Within ωB97M-V/SMD//B3LYP-D4, the first intermediate in the aqueous cleavage of the Si-C bond of SiF3-CH2NH2 (a cluster model of a low-k film, as made or after a plasma) by water (3 further explicit waters, in pure water, associative path; at this point: adduct) is found to have a WBI(Si–C_leaving) of 0.71, a partial charge on the central Si from IAO population analysis of 1.93 e, a charge of the departing C atom in the intrinsic atomic orbital basis of -0.60 e and a Wiberg bond order of the new Si–O bond of 0.70.
Within r2SCAN, vacancy-trapped nitrogen in Re [P63/mmc, #194] (exposed to NH3 and H2 at 1 bar each, equilibrium vacancy population, compound formation suppressed) (remark: not checked against measurements) is found to have a log₁₀ solubility of N (N/host atomic ratio) at 100 °C of -39.8, a log₁₀ solubility of N (N/host atomic ratio) at 400 °C of -21.2 and a log₁₀ solubility of N (N/host atomic ratio) at 800 °C of -12.4.
Within r2SCAN ΔSCF on r2SCAN+rVV10 geometries, an N atom (in C12H29N3Ta; bonded to C and Ta) of the adsorbed product of the step O-H* + Ta(NtBu)(NEt2)3 → O-Ta(NtBu)(NEt2)2* + HNEt2 on a-InGaZnO4 (6.9 OH/nm²) (adsorbed at an areal density of 0.86/nm²) (remark: not checked against measurements; one small patch, and a learned potential made the glass; the surface is metastable, as it has a lower form; the product may have lower forms) is found to have a core-level N 1s binding-energy shift (relative to N bonded to C and Ta in gaseous Ta(NtBu)(NEt2)3) of -0.51 eV, an initial-state part of the N 1s shift (relative to N bonded to C and Ta in gaseous Ta(NtBu)(NEt2)3) of 0.26 eV and a final-state (screening) part of the N 1s shift (relative to N bonded to C and Ta in gaseous Ta(NtBu)(NEt2)3) of -0.77 eV.
An interstitial Au atom in luzonite-type Ga0.75Al0.25As (chemically ordered alloy, elemental reservoirs (Δμi = 0 for all species)) was studied in rev-vdW-DF2 with HSE06 band edges (remark: a lower state may be missing; not checked against measurements), where its E_form (EF at midgap) equals 2.51 eV and its lowest-formation-energy charge state at midgap equals 1 e.
Pt on Ga's site in zinc-blende GaP [F-43m] (in its lowest form at each charge) was studied in HSE06 (remark: the spin is unsure; not checked against measurements), where its V_rel (q = -1, EF = VBM) equals -3.4 Å^3, its relaxation volume at charge -1, Fermi level at the bottom of the conduction band equals -0.2 Å^3, its lowest (most negative or least positive) strain derivative of the formation energy among defect orientations, (001) biaxial tension, charge state -1, Fermi level at the valence band maximum equals -134 meV/%, its upper bound over defect orientations of the formation energy change per unit tensile biaxial strain in the (001) plane, charge -1, Fermi level at VBM equals 99 meV/%, its strain derivative of the defect formation energy for uniaxial stress along [110] (tensile strain positive), charge state -1, EF at the VBM, minimum over defect orientations equals -66 meV/% and its maximum strain derivative of the defect formation energy over orientations, uniaxial tension along [110], charge state -1, Fermi level at the VBM equals 48 meV/%.
the aqueous conversion of [Sn(C2O4)(OH)]⁻ (distorted trigonal pyramidal, singlet, ligand bound by 2 carboxyl O) to [Sn(C2O4)(OH)(H2O)]⁻ (seesaw, singlet, ligand bound by 2 carboxyl O) (balanced by liquid water; ligand, in any protonation state: oxalate) was studied in ωB97M-V/SMD//B3LYP-D4 with no outer waters (remark: not checked against measurements), where its ΔG°(25 °C) equals 7.5 kJ/mol.
An O atom (bonded to 2 In and 2 Zn; 3.88 Å from the defect) at interstitial H (charge -1; as a hydroxyl; nearest metals Zn at 2.4 Å, Zn at 2.4 Å, Zn at 2.7 Å, Zn at 2.8 Å and Zn at 2.9 Å) in a-In-Zn-O (cation ratio In:Zn = 1:3) was studied in HSE06 on r2SCAN geometries (remark: such values missed their lab check; a learned potential made the glass; it may ionize in a larger cell; metals trap two of the electrons, and in HSE06 such forms are almost never as stable as charge +1; includes a lasting rearrangement of the glass), where its oxygen-17 quadrupolar coupling C_Q equals 1.14 MHz.
single S atom on free-standing 1L h-BN with a four-atom vacancy of one B plus its three first neighbours was studied in rev-vdW-DF2 on r2SCAN+rVV10 geometries (remark: r2SCAN+rVV10 missed the one such barrier measured; bonds of the sheet break open; only between two bound sites, not for getting free; leaving the opening costs more; partly strain, at r2SCAN+rVV10's lattice constant), where its penetration barrier through the sheet from the landing site equals 0.53 eV.
rupture of the Si-O bond between SiF3 and OAl(OH)3 in the monoanionic Al silicate cluster by the OH⁻ anion in water (3 additional explicit H₂O, etchant at 1 mol L⁻¹, associative reaction path) was studied in r2SCAN-D4/SMD//B3LYP-D4 (remark: this method missed its lab check; continuum solvation is poor at so high a charge; includes the metal's uptake of water; the metal may hold too few waters; forms with a further bridge, which can be much lower, were left out), where its complexation free energy at 25 °C (reactant complex minus separated reactants) equals 12.2 kJ/mol, its G(first intermediate, adduct) − G(separated reactants) at 25 °C equals 28.9 kJ/mol, its Gibbs free energy of the second intermediate (adduct) relative to the separated reactants at 25 °C equals -41.0 kJ/mol, its free energy of the third transition state (2 hydrogen transfers) relative to the isolated reactants at 25 °C equals 10.9 kJ/mol, its ΔG(INT3, adduct) vs. separated reactants at 25 °C equals 1.7 kJ/mol and its ΔG (separated reactants → TS4, Si–O bond forms, T = 25 °C) equals 25.5 kJ/mol.
Within r2SCAN, Ar segregated to the coincidence interface between Mo(001) and TiN(001) (one solute atom per 0.79 nm², with TiN strained -0.7% and -0.7% to fit a 8:9 surface-cell match at 45° rotation) (remark: not checked against measurements; an idealized interface, with no sites tried inside the TiN; a lower, rearranged form isn't counted) is found to have a surface segregation energy E_seg^surf relative to substitution in bulk Mo, solute on the Mo fracture surface (negative if bound) of -8.82 eV.
A vacancy of Hf next to a vacancy of O in monoclinic HfO2 [P21/c] (on the O site with 3 Hf neighbours at a mean 2.08 Å, net spin 2 μB at charge +2 and 1 μB at charge +1) was studied in DD-r2SCAN (remark: the host also self-traps holes; such values missed their lab check), where its vertical photoionisation energy for hole release from charge state +2 equals 2.64 eV.
Within r2SCAN, O bound to the Si vacancy in ZrSi2 [Cmcm, #63] (lowest-energy Si site, O coordinated by 1 Si and 2 Zr) is found to have a Bader charge on O of -1.51 e and an oxygen atomic volume V from Bader partitioning of 12.3 Å^3.
Within PBEsol on HSE06 geometries, interstitial Co in diamond cubic Si [Fd-3m] (charge 0, spin 1/2, about D3d symmetry, nucleus: Si with 4 Si at 2.36 Å, 5.9 Å from the atom with the most spin, mean of 12 alike) (remark: not HSE06's ground state; another electronic state than HSE06's; not a gapped ground state in this method) is found to have a spin-up minus spin-down electron count in the atom's Voronoi cell of 0.006 electrons.
Within HSE06, an O vacancy with added NH near the interface of orthorhombic HfO2(100) on amorphous SiO2 (0.7 Å into the orthorhombic HfO2 from interface 1) (remark: one site in one model) is found to have a total spin moment in charge state 0 of 0.00 μB.
the NbF5···CH3CH2OH precursor complex on the gas-phase protolysis pathway to Nb(CH3CH2O)F4 + HF (in the singlet electronic state) was studied in ωB97X-D3(BJ), where its separation of the hydrogen and fluorine atoms between which the reaction forms a bond equals 2.36 angstrom and its Mayer bond order (MBO) of the H–F bond created during the reaction equals 0.00.
Within rev-vdW-DF2, Nb_3 on clean AlN(10-10) (without surface reaction) (remark: the same calculation in r2SCAN+rVV10 missed its lab check; the flat form isn't level) is found to have an energy difference between heaped or upright and flat-lying structures (former minus latter) of 1.48 eV.